Formula	Symmetry	Theory	Atomic volume [Å³/atom]
YMnInTe3	P21/m	r2SCAN+rVV10	32.9